DFT results

At the DFT (r2SCAN) level, K2PdAs2 (Cmcm) shows a cell volume per atom of 26.8 Å3/atom.